First-principles data

Task: estimate the r²SCAN result for C on Si's site next to interstitial N in diamond cubic Si (space group Fd-3m) (charge -1, Cs symmetry, local vibrational mode: the 2nd highest of 5).
Answer: harmonic ¹⁴N → ¹⁵N isotope shift for the defect N atom -0.9 cm-1 and Δω_harm (¹²C→¹³C at defect C) -19.1 cm-1